DFT results

With r²SCAN+rVV10, we obtain for silicon calcium yttrium oxynitride glass (Ca/(Si+Ca+Y) = 0.17, Y/(Si+Ca+Y) = 0.11, N/(N+O) = 0.39) (remark: a learned potential made the glass) a ρ of 3.106 g/cm³, an E of 120 GPa, a mean cation coordination number of 4.56, a mean bond length of 1.945 Å and a formation energy E_f of -2.37 eV atom⁻¹.